{"formula": "MnHg3Se4", "sg": "P-43m", "xc": "MACE-MPA-0 (machine-learned potential)", "speed of sound (longitudinal, polycrystalline) [km s⁻¹]": 2.880, "polycrystalline transverse sound velocity [km s⁻¹]": 1.325, "Debye temperature (elastic) [K]": 143.6}